Task: estimate the HSE06 result for N substituting for C close to the interface of SiO$_{2}$ with the polar 4H-SiC surfaces (within the 4H-SiC layer, 1.5 Å from its Si-polar (0001) face adjoining SiO$_{2}$ at interface 1, site bonded to 4 Si) (remark: one site in one model; shallow levels aren't counted).
Answer: trap charge state in equilibrium with E$_{F}$ at E$_{v}$ of 4H-SiC 1 e and thermodynamically stable charge state with the Fermi level at the 4H-SiC CBM 0.00 e